{"compound": "Ta3AlB8", "space_group": "P6/mmm, no. 191", "method": "r2SCAN", "plasma frequency anisotropy ωp,mid/ωp,max along the principal axes": 1, "solar absorptivity of a planar surface [%]": 36, "visible light transmittance of a film 10 nm thick [%]": 22.8, "localized surface plasmon resonance quality factor −ε1/ε2 at 555 nm": 0.26, "spectral reflectance at 555 nm [%]": 57, "reflectance difference between polarizations at 555 nm [points]": 7}
{"compound": "CdAlSbS", "space_group": "R3m, no. 160", "method": "HSE06", "formation enthalpy [eV atom⁻¹]": -0.58}
{"compound": "Zn2SiS4", "space_group": "I-42m, no. 121", "method": "AMSET without the carriers' screening of phonons (r²SCAN's bands fitted to HSE06's, with spin-orbit coupling)", "ratio of POP to total scattering rate for holes in the pristine crystal at T = 600 K [%]": 98, "p-type power factor anisotropy at 600 K (AMSET, best-axis peak over worst-axis value at the same doping)": 1.1, "AMSET best-axis power factor S²σ at optimal hole doping at 600 K [μW/(cm K²)]": 6.5, "hole conductivity σp from AMSET (10¹⁹ holes/cm³, 600 K) [S/cm]": 5, "hole mobility at p = 10¹⁹ cm⁻³ and 600 K (AMSET) [cm²/Vs]": 3}
{"compound": "orthorhombic yttrium(III) fluoride", "method": "r2SCAN", "lattice contribution to the thermal conductivity at room temperature, maximized over direction (Boltzmann equation, r2SCAN functional) [W m⁻¹ K⁻¹]": 5.01}
{"compound": "MgInGaTe4", "space_group": "I-4", "method": "HSE06", "calculated direct band gap [eV]": 2.13}
{"compound": "monazite-type strontium selenate", "method": "r2SCAN", "lattice contribution to the thermal conductivity at room temperature, maximized over direction (Boltzmann equation, r2SCAN functional) [W m⁻¹ K⁻¹]": 1.75}
{"compound": "Zn5Se4S", "space_group": "R3m", "method": "Boltzmann equation in r²SCAN", "wave-like tunneling fraction of the lattice thermal conductivity at room temperature from the Boltzmann transport equation with r2SCAN [%]": 1.21, "κL anisotropy (max/min) at room temperature from the r²SCAN phonon BTE": 1.17, "r2SCAN BTE phonon thermal conductivity κph in the direction of poorest heat conduction at room temperature [W m⁻¹ K⁻¹]": 13.28, "mean relative phonon linewidth at room temperature (BTE, r2SCAN) [%]": 1.31, "Tr(κL)/3 (r2SCAN, T = 300 K) [W m⁻¹ K⁻¹]": 14.8}
{"compound": "Na2HgS2", "space_group": "P2_1/c, no. 14", "system": "(011)-oriented surface", "method": "r²SCAN+rVV10", "surface formation energy [J/m2]": 0.38}
{"compound": "TaV2C", "space_group": "C2/m, no. 12", "system": "spin-orbit: if heavy", "method": "the bands' velocities (r²SCAN, with PBEsol's spin-orbit correction)", "ħω_p (r²SCAN) [eV]": 4.24}
{"compound": "TcFe6Si", "space_group": "Cmmm", "method": "r2SCAN", "maximum magnetic moment on an individual atom [Bohr magnetons]": 2.86, "spontaneous magnetization [T]": 1.87, "spin polarization ratio at the Fermi energy (absolute value) [%]": 0.00, "energy gain of the FM state over the most stable alternative spin configuration [meV per magnetic atom]": 31}
{"compound": "Ni2ZrAl", "space_group": "Fm-3m", "method": "r2SCAN", "root mean square Fermi velocity [10⁵ m/s]": 3.80, "ħω_p,a [eV]": 4.57, "ħω_p,b [eV]": 4.57, "c-axis plasma frequency [eV]": 4.57}
{"compound": "In2HfF6", "space_group": "P-3m1", "method": "HSE06+D3", "mean atomic volume [Å3/atom]": 21.1}